First-principles data

With r2SCAN meta-GGA, we obtain for the 189Os Mössbauer effect in Zr4Os2N (space group No. 227) a signed quadrupole coupling constant (QCC) of Os of -2.17 mm/s, a zz component of the Os electric-field-gradient tensor in its principal axis system of -3.05 ×10²¹ V/m² and an EFG asymmetry parameter η at the Os site of 0.00.
With r2SCAN meta-GGA, we obtain for the 189Os Mössbauer effect in NaCa2OsO6 (space group No. 14) a signed quadrupole coupling constant (QCC) of Os of 14.10 mm/s, a zz component of the Os electric-field-gradient tensor in its principal axis system of 19.8 ×10²¹ V/m² and an EFG asymmetry parameter η at the Os site of 0.32.
Calculations on the 189Os Mössbauer effect in Cr5Os (space group No. 123) with r2SCAN meta-GGA yield a signed quadrupole coupling constant (QCC) of Os of 1.97 mm/s, a zz component of the Os electric-field-gradient tensor in its principal axis system of 2.77 ×10²¹ V/m² and an EFG asymmetry parameter η at the Os site of 0.00.
Calculations on the 189Os Mössbauer effect in K2OsCOBr5 (space group No. 62) with r2SCAN+rVV10 yield a signed quadrupole coupling constant (QCC) of Os of -43.11 mm/s, a zz component of the Os electric-field-gradient tensor in its principal axis system of -60.5 ×10²¹ V/m² and an EFG asymmetry parameter η at the Os site of 0.06.
Calculations on the 189Os Mössbauer effect in NaLiOsCl6 (space group No. 163) with r2SCAN meta-GGA yield a signed quadrupole coupling constant (QCC) of Os of 27.23 mm/s, a zz component of the Os electric-field-gradient tensor in its principal axis system of 38.2 ×10²¹ V/m² and an EFG asymmetry parameter η at the Os site of 0.07.
With r2SCAN meta-GGA, we obtain for the 189Os Mössbauer effect in SmOs2B2 (space group No. 70) a signed quadrupole coupling constant (QCC) of Os of 23.23 mm/s, a zz component of the Os electric-field-gradient tensor in its principal axis system of 32.6 ×10²¹ V/m² and an EFG asymmetry parameter η at the Os site of 0.60.
Calculations on the 189Os Mössbauer effect in Bi3OsO8 (space group No. 2) with r2SCAN meta-GGA yield a signed quadrupole coupling constant (QCC) of Os of 11.58 mm/s, a zz component of the Os electric-field-gradient tensor in its principal axis system of 16.3 ×10²¹ V/m² and an EFG asymmetry parameter η at the Os site of 0.29.
Calculations on the 189Os Mössbauer effect in Rb2OsBr4Cl2 (space group No. 12) with r2SCAN+rVV10 yield a signed quadrupole coupling constant (QCC) of Os of 16.41 mm/s, a zz component of the Os electric-field-gradient tensor in its principal axis system of 23.0 ×10²¹ V/m² and an EFG asymmetry parameter η at the Os site of 0.22.
Calculations on the 189Os Mössbauer effect in Ag3OsBr2Cl6 (space group No. 12) with r2SCAN+rVV10 yield a signed quadrupole coupling constant (QCC) of Os of -8.07 mm/s, a zz component of the Os electric-field-gradient tensor in its principal axis system of -11.3 ×10²¹ V/m² and an EFG asymmetry parameter η at the Os site of 0.20.
With r2SCAN meta-GGA, we obtain for the 189Os Mössbauer effect in Sc4OsGa3 (space group No. 123) a signed quadrupole coupling constant (QCC) of Os of 7.48 mm/s, a zz component of the Os electric-field-gradient tensor in its principal axis system of 10.5 ×10²¹ V/m² and an EFG asymmetry parameter η at the Os site of 0.00.
Calculations on the 189Os Mössbauer effect in GaOsO4 (space group No. 109) with r2SCAN meta-GGA yield a signed quadrupole coupling constant (QCC) of Os of -7.09 mm/s, a zz component of the Os electric-field-gradient tensor in its principal axis system of -9.96 ×10²¹ V/m² and an EFG asymmetry parameter η at the Os site of 0.80.
With r2SCAN meta-GGA, we obtain for the 189Os Mössbauer effect in Li2SrOs2O7 (space group No. 139) a signed quadrupole coupling constant (QCC) of Os of -5.01 mm/s, a zz component of the Os electric-field-gradient tensor in its principal axis system of -7.03 ×10²¹ V/m² and an EFG asymmetry parameter η at the Os site of 0.00.